First-principles data

r²SCAN with HSE06 band edges gives Si at the Ga position (Si_Ga) in monoclinic ordered Ga0.125Al0.875N (Cm) a (1+/0) defect level above the top of the valence band of 5.17 eV and a (1+/0) defect level below the bottom of the conduction band of 0.06 eV.

r²SCAN with HSE06 band edges gives La on the Sb site (La_Sb) in orthorhombic LaO9Sb3 (Cmcm) (4a site at (0, 0, 0)) (remark: further charges may be stable) a ZPL energy for electron capture by the -1 charge state of 2.26 eV, a reorganisation energy λ for electron capture by a centre of charge -1 of 1.21 eV, an average phonon energy for electron capture in charge state -1 of 50 meV, a S (Huang–Rhys, lower bound) for e⁻ capture at q = -1 of 24.2, a classical ΔEb for nonradiative electron capture at charge -1 of 0.23 eV and a free-to-bound emission peak (radiative electron capture, initial q = -1) of 1.05 eV.

r²SCAN with HSE06 band edges predicts that Cl on the O site (Cl_O) in tetragonal Bi2ClErO4 (P4/mmm) (remark: 4f levels left out) has a (1+/0) defect level above the top of the valence band of 2.44 eV and a (1+/0) defect level below the bottom of the conduction band of 0.01 eV.

r2SCAN predicts that monoclinic Ag2Cr2GeS6(13-1) (C2/m) (top layer 3 S, then Ag2Cr2Ge) has an E_surf of 0.4 J/m2.